Formula & Symmetry & Functional & Remark & Energy of mixing from Hf3Te2 and Hf3Se2 in the I4/mmm structure [meV/atom] \\
\hline
Hf6Te3Se & Amm2 & optB88-vdW & doubtful: it includes the strain energy of another functional's geometry & 5.409 \\